Calculated properties

At the r²SCAN level, a complex of the F interstitial and P on the N site in wurtzite GaN [P63mc] (net spin 0 μB at charge +1 and 1 μB at charge 0) (remark: one charge is never the lowest (negative U); such values missed their lab check) shows a structural relaxation energy of the q = +1 state from the atomic positions of the q = 0 state of 1.20 eV. At the HISS level, a complex of the H interstitial and Si on the Hf site in baddeleyite-type HfO2 (net spin 0 μB at charge +1 and 1 μB at charge 0) (remark: one charge is never the lowest (negative U); from an extrapolated curve; such values missed their lab check) shows a structural relaxation energy of the q = 0 state from the atomic positions of the q = +1 state of 2.71 eV. According to r²SCAN, Ti on Zr's site in monoclinic ZrO2 [P21/c] (net spin 0 μB at charge 0 and 1 μB at charge -1) (remark: from an extrapolated curve; such values missed their lab check) has a structural relaxation energy of the q = -1 state from the atomic positions of the q = 0 state of 0.82 eV and a Huang–Rhys factor in charge state -1, starting from the geometry of charge state 0 of 14. At the r²SCAN level, Fe on the Sn site in tetragonal rutile SnO2 (net spin 4 μB at charge 0 and 5 μB at charge -1) (remark: such values missed their lab check) shows a structural relaxation energy of the q = 0 state from the atomic positions of the q = -1 state of 0.78 eV, a Huang–Rhys factor in charge state 0, starting from the geometry of charge state -1 of 15, a ħω_eff, charge state q = 0, along the 0/-1 configuration coordinate of 45 meV, a structural relaxation energy of the q = -1 state from the atomic positions of the q = 0 state of 0.95 eV, a Huang–Rhys factor in charge state -1, starting from the geometry of charge state 0 of 18 and a ħω_eff, charge state q = -1, along the 0/-1 configuration coordinate of 46 meV. At the DD-r2SCAN level, Au on the Ti site in rutile TiO2 [P42/mnm] (net spin 1 μB at charge 0 and 0 μB at charge -1, in a metastable form at charge 0 and -1) (remark: one charge is never the lowest (negative U); depends on the cell's size; a lower state was found; such values missed their lab check) shows a structural relaxation energy of the q = 0 state from the atomic positions of the q = -1 state of 0.85 eV, a Huang–Rhys factor in charge state 0, starting from the geometry of charge state -1 of 15, a ħω_eff, charge state q = 0, along the 0/-1 configuration coordinate of 49 meV, a structural relaxation energy of the q = -1 state from the atomic positions of the q = 0 state of 0.81 eV, a Huang–Rhys factor in charge state -1, starting from the geometry of charge state 0 of 14 and a ħω_eff, charge state q = -1, along the 0/-1 configuration coordinate of 48 meV. According to r²SCAN, a complex of a vacant N site and Ca on the Al site in wurtzite AlN [P63mc] (net spin 0 μB at charge +2 and 1 μB at charge +1) (remark: such values missed their lab check) has a structural relaxation energy of the q = +2 state from the atomic positions of the q = +1 state of 1.01 eV, a Huang–Rhys factor in charge state +2, starting from the geometry of charge state +1 of 27, a ħω_eff, charge state q = +2, along the +2/+1 configuration coordinate of 32 meV, a structural relaxation energy of the q = +1 state from the atomic positions of the q = +2 state of 1.18 eV, a Huang–Rhys factor in charge state +1, starting from the geometry of charge state +2 of 29 and a ħω_eff, charge state q = +1, along the +2/+1 configuration coordinate of 36 meV. At the HISS level, a vacancy of Se in zinc-blende ZnSe [F-43m] (net spin 1 μB at charge +1 and 0 μB at charge 0) (remark: one charge is never the lowest (negative U); such values missed their lab check) shows a structural relaxation energy of the q = +1 state from the atomic positions of the q = 0 state of 1.44 eV and a structural relaxation energy of the q = 0 state from the atomic positions of the q = +1 state of 1.24 eV. According to HSE, Rh on the Ga site in ZB GaAs (net spin 1 μB at charge +1 and 2 μB at charge 0) (remark: the spin is unsure; such values missed their lab check) has a structural relaxation energy of the q = +1 state from the atomic positions of the q = 0 state of 0.14 eV, a Huang–Rhys factor in charge state +1, starting from the geometry of charge state 0 of 10, a ħω_eff, charge state q = +1, along the +1/0 configuration coordinate of 13 meV, a structural relaxation energy of the q = 0 state from the atomic positions of the q = +1 state of 0.15 eV, a Huang–Rhys factor in charge state 0, starting from the geometry of charge state +1 of 10 and a ħω_eff, charge state q = 0, along the +1/0 configuration coordinate of 13 meV. At the HSE level, Ag on the Ge site in tetragonal GeO2 (net spin 1 μB at charge 0 and 2 μB at charge -1) (remark: such values missed their lab check) shows a structural relaxation energy of the q = 0 state from the atomic positions of the q = -1 state of 0.88 eV, a Huang–Rhys factor in charge state 0, starting from the geometry of charge state -1 of 12, a ħω_eff, charge state q = 0, along the 0/-1 configuration coordinate of 64 meV, a structural relaxation energy of the q = -1 state from the atomic positions of the q = 0 state of 0.97 eV, a Huang–Rhys factor in charge state -1, starting from the geometry of charge state 0 of 14 and a ħω_eff, charge state q = -1, along the 0/-1 configuration coordinate of 65 meV. At the HISS level, Pb on the Al site in corundum (Al2O3) (net spin 0 μB at charge +1 and 1 μB at charge 0) (remark: such values missed their lab check) shows a structural relaxation energy of the q = +1 state from the atomic positions of the q = 0 state of 1.61 eV, a Huang–Rhys factor in charge state +1, starting from the geometry of charge state 0 of 37, a ħω_eff, charge state q = +1, along the +1/0 configuration coordinate of 36 meV, a structural relaxation energy of the q = 0 state from the atomic positions of the q = +1 state of 1.74 eV, a Huang–Rhys factor in charge state 0, starting from the geometry of charge state +1 of 42 and a ħω_eff, charge state q = 0, along the +1/0 configuration coordinate of 35 meV. According to r²SCAN, Al on Si's site next to a vacancy of C in 4H-SiC [P63mc] (on the hexagonal site of C and the quasi-cubic site of Si, net spin 0 μB at charge +1 and 1 μB at charge 0, in a metastable form at charge +1) (remark: such values missed their lab check) has a structural relaxation energy of the q = +1 state from the atomic positions of the q = 0 state of 0.45 eV, a Huang–Rhys factor in charge state +1, starting from the geometry of charge state 0 of 9.1, a ħω_eff, charge state q = +1, along the +1/0 configuration coordinate of 43 meV, a structural relaxation energy of the q = 0 state from the atomic positions of the q = +1 state of 0.40 eV, a Huang–Rhys factor in charge state 0, starting from the geometry of charge state +1 of 8.3 and a ħω_eff, charge state q = 0, along the +1/0 configuration coordinate of 41 meV. At the HISS level, Nb on Ga's site in β-Ga2O3 [C2/m] (on the Ga site with 6 O neighbours at a mean 2.00 Å, net spin 0 μB at charge +2 and 1 μB at charge +1) (remark: such values missed their lab check) shows a structural relaxation energy of the q = +2 state from the atomic positions of the q = +1 state of 1.16 eV, a Huang–Rhys factor in charge state +2, starting from the geometry of charge state +1 of 22, a ħω_eff, charge state q = +2, along the +2/+1 configuration coordinate of 46 meV, a structural relaxation energy of the q = +1 state from the atomic positions of the q = +2 state of 1.20 eV, a Huang–Rhys factor in charge state +1, starting from the geometry of charge state +2 of 23 and a ħω_eff, charge state q = +1, along the +2/+1 configuration coordinate of 46 meV. At the HISS level, Sb on the Y site in C-type Y2O3 (on the Y site with 6 O neighbours at a mean 2.28 Å, net spin 0 μB at charge 0 and 1 μB at charge -1, in a metastable form at charge -1) (remark: one charge is never the lowest (negative U); such values missed their lab check) shows a structural relaxation energy of the q = 0 state from the atomic positions of the q = -1 state of 2.07 eV, a Huang–Rhys factor in charge state 0, starting from the geometry of charge state -1 of 84, a ħω_eff, charge state q = 0, along the 0/-1 configuration coordinate of 22 meV and a ħω_eff, charge state q = -1, along the 0/-1 configuration coordinate of 21 meV. According to HISS, Hf on In's site next to interstitial F in InGaZnO4 [P2/m] (with its cations ordered, on the In site with 6 O neighbours at a mean 2.19 Å, net spin 1 μB at charge +1 and 0 μB at charge 0, in a metastable form at charge 0) (remark: such values missed their lab check) has a structural relaxation energy of the q = +1 state from the atomic positions of the q = 0 state of 1.64 eV, a Huang–Rhys factor in charge state +1, starting from the geometry of charge state 0 of 53, a ħω_eff, charge state q = +1, along the +1/0 configuration coordinate of 28 meV, a structural relaxation energy of the q = 0 state from the atomic positions of the q = +1 state of 1.81 eV, a Huang–Rhys factor in charge state 0, starting from the geometry of charge state +1 of 55 and a ħω_eff, charge state q = 0, along the +1/0 configuration coordinate of 30 meV. At the HISS level, Al on Hf's site in HfZrO4 [Pc] (net spin 1 μB at charge 0 and 0 μB at charge -1) (remark: the same atoms are lower as another defect; such values missed their lab check) shows a structural relaxation energy of the q = 0 state from the atomic positions of the q = -1 state of 1.57 eV, a Huang–Rhys factor in charge state 0, starting from the geometry of charge state -1 of 44, a ħω_eff, charge state q = 0, along the 0/-1 configuration coordinate of 31 meV, a structural relaxation energy of the q = -1 state from the atomic positions of the q = 0 state of 1.63 eV, a Huang–Rhys factor in charge state -1, starting from the geometry of charge state 0 of 42 and a ħω_eff, charge state q = -1, along the 0/-1 configuration coordinate of 34 meV. At the HISS level, a complex of interstitial Si and a substitutional Al impurity in c-Si (net spin 1 μB at charge +2 and 0 μB at charge +1) (remark: it has rearranged away from the named sites; such values missed their lab check) shows a structural relaxation energy of the q = +2 state from the atomic positions of the q = +1 state of 0.01 eV, a Huang–Rhys factor in charge state +2, starting from the geometry of charge state +1 of 0.31, a ħω_eff, charge state q = +2, along the +2/+1 configuration coordinate of 35 meV, a structural relaxation energy of the q = +1 state from the atomic positions of the q = +2 state of 0.01 eV, a Huang–Rhys factor in charge state +1, starting from the geometry of charge state +2 of 0.31 and a ħω_eff, charge state q = +1, along the +2/+1 configuration coordinate of 35 meV. At the DD-r2SCAN level, Y on Ca's site in CaF2 [Fm-3m] (net spin 0 μB at charge +1 and 1 μB at charge 0) (remark: one charge is never the lowest (negative U); from an extrapolated curve; such values missed their lab check) shows a structural relaxation energy of the q = 0 state from the atomic positions of the q = +1 state of 1.68 eV and a Huang–Rhys factor in charge state 0, starting from the geometry of charge state +1 of 39. According to HSE, Ge on the B site in c-BAs (net spin 0 μB at charge +1 and 1 μB at charge 0) (remark: such values missed their lab check) has a structural relaxation energy of the q = +1 state from the atomic positions of the q = 0 state of 0.02 eV, a Huang–Rhys factor in charge state +1, starting from the geometry of charge state 0 of 0.59, a ħω_eff, charge state q = +1, along the +1/0 configuration coordinate of 36 meV, a structural relaxation energy of the q = 0 state from the atomic positions of the q = +1 state of 0.02 eV, a Huang–Rhys factor in charge state 0, starting from the geometry of charge state +1 of 0.57 and a ħω_eff, charge state q = 0, along the +1/0 configuration coordinate of 33 meV. According to r²SCAN, Re on In's site in bixbyite In2O3 [Ia-3] (on the In site with 6 O neighbours at a mean 2.19 Å, net spin 1 μB at charge +3 and 2 μB at charge +2) (remark: from an extrapolated curve; such values missed their lab check) has a structural relaxation energy of the q = +2 state from the atomic positions of the q = +3 state of 0.86 eV and a Huang–Rhys factor in charge state +2, starting from the geometry of charge state +3 of 20. According to DD-r2SCAN, a substitutional Y impurity in cubic diamond (C) (net spin 0 μB at charge +1 and 1 μB at charge 0) (remark: the spin is unsure; may be a broken-symmetry spin state; such values missed their lab check) has a structural relaxation energy of the q = +1 state from the atomic positions of the q = 0 state of 0.10 eV, a Huang–Rhys factor in charge state +1, starting from the geometry of charge state 0 of 0.89, a ħω_eff, charge state q = +1, along the +1/0 configuration coordinate of 116 meV, a structural relaxation energy of the q = 0 state from the atomic positions of the q = +1 state of 0.11 eV, a Huang–Rhys factor in charge state 0, starting from the geometry of charge state +1 of 0.90 and a ħω_eff, charge state q = 0, along the +1/0 configuration coordinate of 122 meV. According to HSE, Pt on the Ti site in tetragonal SrTiO3 (net spin 0 μB at charge 0 and 1 μB at charge -1) (remark: depends on the cell's size; may include a distortion of the host itself; such values missed their lab check) has a structural relaxation energy of the q = 0 state from the atomic positions of the q = -1 state of 1.43 eV, a Huang–Rhys factor in charge state 0, starting from the geometry of charge state -1 of 36, a ħω_eff, charge state q = 0, along the 0/-1 configuration coordinate of 34 meV, a ħω_eff, charge state q = -1, along the 0/-1 configuration coordinate of 32 meV and an emission linewidth at 0 K for hole capture by the -1 charge state of 0.59 eV. At the HSE level, a vacant Si site in zircon (ZrSiO4) (net spin 2 μB at charge 0 and 1 μB at charge -1) (remark: the same atoms are lower as another defect; such values missed their lab check) shows a structural relaxation energy of the q = 0 state from the atomic positions of the q = -1 state of 1.33 eV, a Huang–Rhys factor in charge state 0, starting from the geometry of charge state -1 of 34, a ħω_eff, charge state q = 0, along the 0/-1 configuration coordinate of 34 meV, a structural relaxation energy of the q = -1 state from the atomic positions of the q = 0 state of 1.59 eV, a Huang–Rhys factor in charge state -1, starting from the geometry of charge state 0 of 34 and a ħω_eff, charge state q = -1, along the 0/-1 configuration coordinate of 42 meV. At the r²SCAN level, C on the Si site in beta-Si3N4 [P63/m] (net spin 1 μB at charge -3 and 0 μB at charge -4) (remark: one charge is never the lowest (negative U); it has rearranged away from the named sites; the same atoms are lower as another defect; an unsure charge correction; such values missed their lab check) shows a structural relaxation energy of the q = -3 state from the atomic positions of the q = -4 state of 2.08 eV, a Huang–Rhys factor in charge state -3, starting from the geometry of charge state -4 of 47, a ħω_eff, charge state q = -3, along the -3/-4 configuration coordinate of 42 meV, a structural relaxation energy of the q = -4 state from the atomic positions of the q = -3 state of 1.69 eV, a Huang–Rhys factor in charge state -4, starting from the geometry of charge state -3 of 30 and a ħω_eff, charge state q = -4, along the -3/-4 configuration coordinate of 53 meV. At the DD-r2SCAN level, a complex of a substitutional Sn impurity and a substitutional N impurity in diamond-cubic Ge (net spin 1 μB at charge 0 and 0 μB at charge -1) (remark: from an extrapolated curve; such values missed their lab check) shows a structural relaxation energy of the q = 0 state from the atomic positions of the q = -1 state of 0.50 eV. At the HSE level, a complex of P on the Si site and P on the Si site in α-quartz SiO2 [P3221] (net spin 0 μB at charge +2 and 1 μB at charge +1) (remark: one charge is never the lowest (negative U); the pair isn't bound at some charges; from an extrapolated curve; such values missed their lab check) shows a structural relaxation energy of the q = +1 state from the atomic positions of the q = +2 state of 3.49 eV. According to HSE, N on B's site in h-BN [P63/mmc] (net spin 0 μB at charge +2 and 1 μB at charge +1) (remark: such values missed their lab check) has a structural relaxation energy of the q = +2 state from the atomic positions of the q = +1 state of 0.45 eV, a Huang–Rhys factor in charge state +2, starting from the geometry of charge state +1 of 3.5, a ħω_eff, charge state q = +2, along the +2/+1 configuration coordinate of 117 meV, a structural relaxation energy of the q = +1 state from the atomic positions of the q = +2 state of 0.49 eV, a Huang–Rhys factor in charge state +1, starting from the geometry of charge state +2 of 3.7 and a ħω_eff, charge state q = +1, along the +2/+1 configuration coordinate of 121 meV. At the HISS level, Fe on the Ga site in CuAu-I ordered InGaAs2 [P-4m2] (net spin 5 μB at charge 0 and 4 μB at charge -1) (remark: a lower electronic state was found; such values missed their lab check) shows a structural relaxation energy of the q = 0 state from the atomic positions of the q = -1 state of 0.11 eV, a Huang–Rhys factor in charge state 0, starting from the geometry of charge state -1 of 5.2, a ħω_eff, charge state q = 0, along the 0/-1 configuration coordinate of 19 meV, a structural relaxation energy of the q = -1 state from the atomic positions of the q = 0 state of 0.11 eV, a Huang–Rhys factor in charge state -1, starting from the geometry of charge state 0 of 5.2 and a ħω_eff, charge state q = -1, along the 0/-1 configuration coordinate of 20 meV. According to HISS, Re on W's site in 2H-WSe2 [P63/mmc] (net spin 0 μB at charge +1 and 1 μB at charge 0) (remark: such values missed their lab check) has a structural relaxation energy of the q = +1 state from the atomic positions of the q = 0 state of 0.33 eV, a Huang–Rhys factor in charge state +1, starting from the geometry of charge state 0 of 22, a ħω_eff, charge state q = +1, along the +1/0 configuration coordinate of 15 meV, a structural relaxation energy of the q = 0 state from the atomic positions of the q = +1 state of 0.25 eV, a Huang–Rhys factor in charge state 0, starting from the geometry of charge state +1 of 17 and a ħω_eff, charge state q = 0, along the +1/0 configuration coordinate of 14 meV.